Computed values

B3-type GaN:Ti with cation-site occupancies of 12.5% Ti and 4.17% compensating vacancies, no applied stress, one SQS realization with cell contents Ga40Ti6N48
functional: r²SCAN+rVV10
unit-cell volume per cation site: 22.85 Å3